Computed values

Within DFT-r2SCAN, L10 NiFe(110) in No. 123 (5.2 Å thick) is found to have a mean density of states in a window of roughly ±0.2 eV centred on EF of 0.856 states/eV per atom, a near-EF spin polarization of -72.26 % and a max. atomic spin moment ms of 3.224 μB.
The (100) surface of orthorhombic PtSi in Pnma (11.3 Å film) was studied in DFT-PBE, where its mean density of states in a window of roughly ±0.2 eV centred on EF equals 0.291 states/eV per atom.
Co1 Cu1 Ir1 Ni1(110) in No. 25 (4.2 Å thick) was studied in DFT-PBE, where its mean density of states in a window of roughly ±0.2 eV centred on EF equals 1.263 states/eV per atom, its near-EF spin polarization equals -31.21 % and its max. atomic spin moment ms equals 1.913 μB.
Within DFT-r2SCAN, Au4 Mn1(110) in No. 87 (9.1 Å thick) is found to have a mean density of states in a window of roughly ±0.2 eV centred on EF of 0.289 states/eV per atom, a near-EF spin polarization of -8.19 % and a max. atomic spin moment ms of 4.234 μB.